Simulation summary

When a pair made of silicon on the hafnium site and carbon on the oxygen site in hafnium(IV) oxide (Pca21) (charge +1, spin 1/2, on the O site with 4 Hf at a mean 2.18 Å, about C1 symmetry, nucleus: O with 1 C at 1.43 Å and 3 Hf at 2.13 to 2.36 Å, 1.43 Å from the atom with the most spin) is calculated with HSE06 hybrid DFT (remark: the electron may be partly the host's own), the principal ¹⁷O hyperfine value (smallest in size) is 5.11 MHz, the principal ¹⁷O hyperfine value (middle in size) is 7.20 MHz, the principal ¹⁷O hyperfine value (largest in size) is -38.5 MHz and the core-polarization part of the isotropic ¹⁷O hyperfine coupling is 11.1 MHz.

When Ga on Al's site next to a vacancy of Al in α-Al2O3 (R-3c) (charge 0, spin 3/2, about C1 symmetry, nucleus: O with 4 Al at 1.86 to 2.07 Å, 4.82 Å from the atom with the most spin) is calculated with HSE06 hybrid DFT (remark: a state with opposed spins is lower; the ground state is unsure), the principal ¹⁷O hyperfine value (smallest in size) is -3.06 MHz, the principal ¹⁷O hyperfine value (middle in size) is -3.14 MHz, the principal ¹⁷O hyperfine value (largest in size) is -27.8 MHz and the core-polarization part of the isotropic ¹⁷O hyperfine coupling is 6.71 MHz.